First-principles data

r2SCAN meta-GGA run on underdense amorphous InGaZnO4 of density 4.75 g/cm³, Ga atom (bonded to 4 O at 1.81 to 1.99 Å), defect-free, melt-quenched sample 2 (remark: such values missed their lab check; a learned potential made the glass) finished: ⁷¹Ga C_Q = 26.8 MHz, asymmetry parameter η of the electric field gradient tensor = 0.42
r2SCAN+rVV10 run on Sn(NMe2)4 adsorbed on amorphous SiO2 with 4.1 Si-CH3 per nm², undissociated, 0.69 molecules/nm² (remark: one small patch, and a learned potential made the glass) finished: closest nonbonded contact between adsorbate N and surface H = 2.39 Å, largest Δd(Sn-N) on adsorption = -0.017 Å, largest Δd(C-H) on adsorption = 0.012 Å, largest Δd(C-N) on adsorption = -0.010 Å
DFT (PBEsol) run on Sn5 cluster adsorbed on Si(111) with 1 ML H (H to top Si atom ratio of 1:1), lowest-energy structure found, unreacted with the surface (remark: the same calculation in r2SCAN+rVV10 missed its lab check; rests on an intact structure that is metastable against reacting with the surface) finished: E_b = [n E_adatom/slab − E_cluster/slab − (n − 1) E_slab]/n = 1.77 eV, ΔE for detaching one adatom to infinite separation on the surface = 2.52 eV, dissociation energy into adsorbed 3-atom and 2-atom clusters = 3.06 eV
r2SCAN+rVV10 run on slab model of the tetragonal ZrO2 (001) surface (P42/nmc, free-standing, 6 cation layers), indexed in a 3.6 × 3.6 × 5.2 Å basis, double-sided HCl adsorption, 1 per side per 26 Å² cell (remark: not checked against measurements) finished: bulk energy difference ΔE, parent phase minus monoclinic (P21/c) phase = 60.9 meV per cation
r2SCAN+rVV10 run on a-HfO2 with a surface OH coverage of 6.7 per nm², tetrakis(dimethylamido)hafnium adsorbed on a full inhibitor layer of trichloro(propyl)silane (bound by Si(nPr)Cl3 + H* → SiC3H7Cl2* + HCl; 2.5 per nm²), A = 1.19 nm² per cell (remark: one patch of a glass that a learned potential made) finished: d_min(N_molecule–H_inhibitor) = 2.42 Å, vertical position of the precursor's Hf atom relative to the topmost non-hydrogen atom of the unperturbed layer, positive above = 0.7 Å, sum of the Bader net atomic charges over the adsorbed molecule = 0.02 e
harmonic transition-state theory on optB88-vdW//rev-vdW-DF2 run on reaction CHC* → CH* + C* on Ru(0001) precovered with 3.9 CN per nm², in-plane cell area 1.02 nm² (remark: the same calculation in rev-vdW-DF2 missed its lab check on clean surfaces' barriers) finished: log10 of the forward rate coefficient in s⁻¹ at 200 °C = 2.2, log10 of the forward rate coefficient in s⁻¹ at 300 °C = 4.1, log10 of the forward rate coefficient in s⁻¹ at 400 °C = 5.4, log10 k_b (s⁻¹ per site, unit coverages) at 300 °C = 3.3
r2SCAN-D4//ωB97X-D3(BJ) run on reaction SiF(OH)3(g) → Si(OH)3(g) + F(g) (remark: not checked against measurements) finished: BDE at 0 K = 6.85 eV